First-principles data

When RbAuS in #63 is calculated with HSE06, the calculated electronic band gap is 3.0 eV.

We ran HSE06 on Li3CaRu2Ga6 in R3m and found that its cell volume per atom is 17 Å^3/atom.

We ran r2SCANh on Rb₄Na₂PAs in #187 (fixed K₄Na₂PAs cell) and found that its calculated electronic band gap is 1.2 eV.

We ran LDA on KBrF₂ in #194 and found that its elastic modulus C44 is -3.72 GPa.

When HfNb2WP4 in Pmm2 is calculated with PBEsol (remark: without LO-TO splitting), the top zone-centre optical mode is 411 cm-1.

When CdGaAlSeS₂Te in #1 (fixed MgGaAlSeS₂Te cell) is calculated with HISS, the calculated minimum direct band gap is 3.058 eV.

We ran SevenNet-l3i5 (machine-learned potential) on VPd₃Au₂ in #65 (fixed TiPd₃Au₂ cell) (remark: without LO-TO splitting) and found that its top zone-centre optical mode is 184 cm-1.

We ran r2SCAN on AgCuHgPbTe₄ in #82 and found that its formation enthalpy is -0.2 eV atom⁻¹.